First-principles data

## HfO4Sn2 [P42/mbc, tetragonal]
r²SCAN+D3(BJ)-ATM results
calculated smallest valence-to-conduction band gap at the same k-point: 2.172 eV

## ZrMo2O8 [P-3m1], -2% uniaxial strain along [11-20]
r²SCAN+rVV10 results
remark: doubtful
direction-averaged hole mass mh (harmonic mean): 3.480 m_0